## YGa3 (#221)
DFT (LDA) results
formation enthalpy: -0.60 eV/atom

## KGdSeTe (#160)
DFT (PBE) results
formation enthalpy: -1.58 eV/atom

## Mo3C (#62)
LAK results
remark: doubtful: it includes the strain energy of another functional's geometry
formation enthalpy: 0.09 eV/atom

## MnPtNi2 (#47)
DFT (PBEsol) results
remark: not the ground state
formation enthalpy: -0.08 eV/atom

## Pb4STe3 (#6)
optB88-vdW results
formation enthalpy: -0.55 eV/atom

## Ca2SnTiO6 (#38)
SevenNet-l3i5 (machine-learned potential) results
formation enthalpy: -2.59 eV/atom

## chalcopyrite BeSiN2 (I-42d)
PET-OMat-S (machine-learned potential) results
formation enthalpy: -1.29 eV/atom

## W2MoVS8 (#25)
PBE+D3(BJ) results
formation enthalpy: -0.97 eV/atom

## LaCoCu12 (#226)
DFT (PBE) results
formation enthalpy: -0.07 eV/atom

## GaVS2Se2 (P-4m2)
PBE+D3(BJ) results
formation enthalpy: -0.48 eV/atom

## Mg6PAs3 (#166)
DFT (LDA) results
formation enthalpy: -0.48 eV/atom

## Cs2CoC2O6 (#43)
PBE+U results
formation enthalpy: -1.94 eV/atom

## VW3CN3 (#8)
PET-OMAD-S (machine-learned potential) results
formation enthalpy: -0.39 eV/atom

## InAl (#65)
PET-OMAD-S (machine-learned potential) results
formation enthalpy: 0.20 eV/atom

## W2MoO9 (#164)
TPSS results
remark: doubtful: it includes the strain energy of another functional's geometry
formation enthalpy: -1.96 eV/atom

## Cd2HgSSe2 (#119)
DFT (PBE) results
formation enthalpy: -0.49 eV/atom